First-principles data

According to rev-vdW-DF2, RhCl3 on MnP-type RhSi(011) (axes b < a < c), Si termination, precovered with 8.2 I per nm² (in-plane cell area 1.58 nm²) (remark: the layer rearranges into a higher form than its reference, and a lower one may exist) has a shortest Rh–Si bond length between adsorbate and surface of 2.27 Å, a shortest Cl–Rh bond length between adsorbate and surface of 2.43 Å, a shortest Cl–Si bond length between adsorbate and surface of 2.26 Å and a length of the longest Rh-Cl bond within the adsorbed species of 2.54 Å.